Simulation summary

Q: What does LAK on r2SCAN geometries give for 3C-SiC (space group F-43m) doped with 1.5×10²¹ cm⁻³ N occupying 3.12% of the C sites (neutral dopants arranged periodically, fixed undoped r2SCAN cell, without spin-orbit interaction) (remark: the same calculation in HSE06 missed its lab check)?
A: The calculated band gap change of the undoped host at the same electron concentration in a jellium background is -0.051 eV, the electron optical effective mass (undoped host, same electron concentration, jellium background) is 0.377 m_0 and the bare plasma energy of the jellium-doped host at the same electron density is 2.35 eV.

Q: What does TASK on r2SCAN geometries give for bulk GaN (P63mc) in which tellurium occupies 2.78% of the nitrogen positions (impurity density 1.2×10²¹ cm⁻³) (neutral dopants arranged periodically, fixed undoped r2SCAN cell, without spin-orbit interaction) (remark: the same calculation in HSE06 missed its lab check)?
A: The calculated band gap change of the undoped host at the same electron concentration in a jellium background is -0.045 eV, the blue shift of the absorption edge of the undoped host at the same electron concentration in jellium is 1.480 eV, the electron optical effective mass (undoped host, same electron concentration, jellium background) is 0.444 m_0 and the bare plasma energy of the jellium-doped host at the same electron density is 1.95 eV.

Task: estimate the LAK on r2SCAN geometries result for bulk ZnO (P63mc) in which molybdenum occupies 2.78% of the zinc positions (impurity density 1.2×10²¹ cm⁻³) (neutral impurities periodically arranged on sites of 3m symmetry, undoped crystal's r2SCAN cell dimensions, no spin-orbit interaction) (remark: the same calculation in HSE06 missed its lab check).
Answer: calculated band gap change of the undoped host at the same electron concentration in a jellium background -0.022 eV, blue shift of the absorption edge of the undoped host at the same electron concentration in jellium 1.842 eV, electron optical effective mass (undoped host, same electron concentration, jellium background) 0.561 m_0 and bare plasma energy of the jellium-doped host at the same electron density 2.41 eV

Q: What does HSE06 on r2SCAN geometries give for heavily phosphorus-doped 4H-SiC (P6_3mc) with 1.56% carbon-site substitution (7.6×10²⁰ cm⁻³) (charge-neutral periodic doping, hexagonal site bonded to 4 silicon atoms, cell fixed to the undoped r2SCAN lattice, dopant site symmetry 3m, no spin-orbit interaction) (remark: this method missed its lab check; another form is close in energy, and other methods may prefer it)?
A: The calculated band gap change of the undoped host at the same electron concentration in a jellium background is -0.026 eV, the electron optical effective mass (undoped host, same electron concentration, jellium background) is 0.408 m_0 and the bare plasma energy of the jellium-doped host at the same electron density is 1.60 eV.

Task: estimate the LAK on r2SCAN geometries result for InAs (F-43m) with Ge replacing 1.56% of the In atoms (2.8×10²⁰ cm⁻³) (neutral dopant repeated periodically, cell clamped at the dopant-free r2SCAN+rVV10 lattice, SO coupling ignored) (remark: the same calculation in HSE06 missed its lab check).
Answer: calculated band gap change of the undoped host at the same electron concentration in a jellium background -0.004 eV

Task: estimate the r2SCAN result for Nb-doped InGaZnO4 (R3m, 6.25% of Ga sites, 7.7×10²⁰ cm⁻³) (crystalline, Ga and Zn in distinct layers, ordered neutral dopants, lattice constants fixed at pristine r2SCAN values, dopant site symmetry m, SOC neglected) (remark: the same calculation in HSE06 missed its lab check; another form is close in energy, and other methods may prefer it).
Answer: calculated band gap change of the undoped host at the same electron concentration in a jellium background -0.001 eV, blue shift of the absorption edge of the undoped host at the same electron concentration in jellium 1.007 eV, electron optical effective mass (undoped host, same electron concentration, jellium background) 0.390 m_0 and bare plasma energy of the jellium-doped host at the same electron density 1.65 eV

Task: estimate the r2SCAN result for β-Ga2O3:Zr (C2/m) with [Zr] = 3.2×10²¹ cm⁻³ (8.33% of the Ga sites) (neutral impurity under periodic boundary conditions, site surrounded by 6 O, cell held at the undoped r2SCAN lattice, without spin-orbit coupling) (remark: the same calculation in HSE06 missed its lab check).
Answer: calculated band gap change of the undoped host at the same electron concentration in a jellium background -0.043 eV, blue shift of the absorption edge of the undoped host at the same electron concentration in jellium 1.880 eV, electron optical effective mass (undoped host, same electron concentration, jellium background) 0.591 m_0 and bare plasma energy of the jellium-doped host at the same electron density 2.72 eV

Q: What does HSE06 on r2SCAN geometries give for GaAs (F-43m) with Mg replacing 3.7% of the Ga atoms (8.1×10²⁰ cm⁻³) (neutral dopants arranged periodically, fixed undoped r2SCAN cell, without spin-orbit interaction) (remark: this method missed its lab check)?
A: The calculated bandgap shift of the undoped host with the same number of holes and a uniform compensating background is -0.024 eV, the increase in the optical gap ΔE_g,opt (undoped host, equal hole density in jellium) is 0.465 eV, the hole effective mass from the plasma frequency (undoped host in jellium, same p) is 0.404 m_0 and the unscreened plasma frequency ħω_p (undoped host, same hole density, compensating jellium) is 1.67 eV.

Task: estimate the HSE06 on r2SCAN geometries result for H-substituted SnO2 (P42/mnm, O-site dopant fraction x = 3.12%, N_H = 1.7×10²¹ cm⁻³) (neutral dopants arranged periodically, fixed undoped r2SCAN cell, without spin-orbit interaction) (remark: this method missed its lab check).
Answer: calculated band gap change of the undoped host at the same electron concentration in a jellium background -0.156 eV, blue shift of the absorption edge of the undoped host at the same electron concentration in jellium 1.752 eV, electron optical effective mass (undoped host, same electron concentration, jellium background) 0.418 m_0 and bare plasma energy of the jellium-doped host at the same electron density 2.38 eV

Q: What does HSE06 on r2SCAN geometries give for C-substituted InAs (F-43m, As-site dopant fraction 6.25%, dopant concentration 1.1×10²¹ cm⁻³) (neutral dopant repeated periodically, cell clamped at the dopant-free r2SCAN+rVV10 lattice, SO coupling ignored) (remark: this method missed its lab check)?
A: The calculated bandgap shift of the undoped host with the same number of holes and a uniform compensating background is -0.011 eV, the increase in the optical gap ΔE_g,opt (undoped host, equal hole density in jellium) is 0.585 eV, the hole effective mass from the plasma frequency (undoped host in jellium, same p) is 0.478 m_0 and the unscreened plasma frequency ħω_p (undoped host, same hole density, compensating jellium) is 1.79 eV.

Task: estimate the r2SCAN result for GaAs (F-43m) with Mg replacing 1.56% of the Ga atoms (3.4×10²⁰ cm⁻³) (neutral dopants arranged periodically, fixed undoped r2SCAN cell, without spin-orbit interaction) (remark: the same calculation in HSE06 missed its lab check).
Answer: calculated bandgap shift of the undoped host with the same number of holes and a uniform compensating background 0.003 eV, increase in the optical gap ΔE_g,opt (undoped host, equal hole density in jellium) 0.287 eV, hole effective mass from the plasma frequency (undoped host in jellium, same p) 0.397 m_0 and unscreened plasma frequency ħω_p (undoped host, same hole density, compensating jellium) 1.09 eV

Task: estimate the LAK on r2SCAN geometries result for Tl-substituted SiGe (F-43m, Si-site dopant fraction 6.25%, dopant concentration 1.5×10²¹ cm⁻³) (ordered alloy phase, periodic dopants in the neutral charge state, undoped r2SCAN lattice vectors, spin-orbit effects omitted) (remark: the same calculation in HSE06 missed its lab check).
Answer: calculated bandgap shift of the undoped host with the same number of holes and a uniform compensating background 0.030 eV, hole effective mass from the plasma frequency (undoped host in jellium, same p) 0.365 m_0 and unscreened plasma frequency ħω_p (undoped host, same hole density, compensating jellium) 2.35 eV